Simulation summary

* reaction cyclo[C(CH3)(O)CHCHCHCH]* → (MeCp)* + O* on Ir(111): RPBE//rev-vdW-DF2 activation barrier from the adsorbed reactant 1.02 eV
* dissociation of adsorbed NHN into adsorbed N2 and H on Mo(321): rev-vdW-DF2 (remark: this method missed its lab check) activation barrier from the adsorbed reactant 0.62 eV
* dissociation of adsorbed NH2NH into adsorbed NHNH and H on Ru(0001): RPBE//rev-vdW-DF2 activation barrier from the adsorbed reactant 1.29 eV
* dissociation of Ta(NH3)I3* into Ta(NH2)I3* and H* on N-terminated ε-TaN(10-11): RPBE//rev-vdW-DF2 (remark: further bonds break past the saddle) activation barrier from the adsorbed reactant 0.69 eV
* MoF3(ads) → MoF2(ads) + F(ads) on Si-terminated tetragonal MoSi2(112): RPBE//rev-vdW-DF2 (remark: further bonds break past the saddle) activation barrier from the adsorbed reactant 0.02 eV
* reaction W((CH3)3CN)2(N(CH3)2)2* → W(CH3C(CH2)(CH3)N)((CH3)3CN)(N(CH3)2)2* + H* on W(110): rev-vdW-DF2 (remark: this method missed its lab check) activation barrier from the adsorbed reactant 0.55 eV, energy of the transition state relative to the gas-phase reactant -4.03 eV
* the reaction C2* → 2 C* on N/Ti-terminated TiN(100): RPBE//rev-vdW-DF2 activation barrier from the adsorbed reactant 1.84 eV
* reaction AlH(Cp)* → AlH* + (Cp)* on Al/Rh-terminated RhAl(110): RPBE//rev-vdW-DF2 activation barrier from the adsorbed reactant 0.19 eV
* SiBrCl3_ads → SiBrCl2_ads + Cl_ads on silicon-terminated TiSi2(111) with the C54 structure: RPBE//rev-vdW-DF2 (remark: the reactant is unbound in this method, so this means little) activation barrier from the adsorbed reactant 0.88 eV
* CH3OH* → CH2OH* + H* on Al/Co-terminated CoAl(110): r²SCAN+rVV10//rev-vdW-DF2 (remark: the same calculation in rev-vdW-DF2 missed its lab check; the slab's lower magnetic state isn't used) activation barrier from the adsorbed reactant 0.53 eV, energy of the transition state relative to the gas-phase reactant -0.12 eV
* reaction W((CH3)3CN)(N(CH3)2)* → W(N(CH3)2)* + (CH3)3CN* on Si-terminated tetragonal WSi2(112): r²SCAN+rVV10//rev-vdW-DF2 (remark: the same calculation in rev-vdW-DF2 missed its lab check) activation barrier from the adsorbed reactant 1.75 eV
* reaction Ta((CH3)3CN)(N(CH3)2)3* → Ta((CH3)3CN)(CH3NCH2)(N(CH3)2)2* + H* on Al-terminated Al3Ta(110) precovered with 15.1 H per nm², slab cell with a surface area of 1.86 nm²: RPBE//rev-vdW-DF2 (remark: the reactant is unbound in this method, so this means little) activation barrier from the adsorbed reactant 1.70 eV
* the reaction cyclo[C(CCH)CHCHCHCH]* → cyclo[C(CCH)CCHCHCH]* + H* on Al/Ir-terminated IrAl(110): r²SCAN+rVV10//rev-vdW-DF2 (remark: the same calculation in rev-vdW-DF2 missed its lab check) activation barrier from the adsorbed reactant 0.51 eV
* the reaction HN(CH3)2* → N(CH3)2* + H* on Cu(111): optB88-vdW//rev-vdW-DF2 (remark: the same calculation in rev-vdW-DF2 missed its lab check) activation barrier from the adsorbed reactant 1.64 eV, energy of the transition state relative to the gas-phase reactant 0.71 eV
* dissociation of adsorbed CH3C(CH2)OH into adsorbed CH3C(CH)OH and H on Rh(111): r²SCAN+rVV10//rev-vdW-DF2 (remark: the same calculation in rev-vdW-DF2 missed its lab check; the slab's lower magnetic state isn't used) activation barrier from the adsorbed reactant 0.32 eV, energy of the transition state relative to the gas-phase reactant -1.33 eV
* SiFN(CH3)2* dissociation to SiN(CH3)2* + F* on Si-terminated IrSi(011) (cell axes ordered b < a < c): r²SCAN+rVV10//rev-vdW-DF2 (remark: the same calculation in rev-vdW-DF2 missed its lab check) activation barrier from the adsorbed reactant 1.01 eV
* CHOH* → HCO* + H* on the Mo/N-terminated β-Mo2N(001) surface: optB88-vdW//rev-vdW-DF2 (remark: the same calculation in rev-vdW-DF2 missed its lab check; the program warned about an electronic state) activation barrier from the adsorbed reactant 0.64 eV
* the reaction SiCl3N(CH3)2* → SiCl2N(CH3)2* + Cl* on Si-terminated MnP-type RhSi(011) (axes b < a < c): optB88-vdW//rev-vdW-DF2 (remark: the same calculation in rev-vdW-DF2 missed its lab check) activation barrier from the adsorbed reactant 0.50 eV, energy of the transition state relative to the gas-phase reactant -0.61 eV
* reaction (Cp)* → cyclo[CCHCHCHCH]* + H* on Al-terminated θ-CuAl2(001): r²SCAN+rVV10//rev-vdW-DF2 (remark: the same calculation in rev-vdW-DF2 missed its lab check; a much lower path may exist) activation barrier from the adsorbed reactant 1.23 eV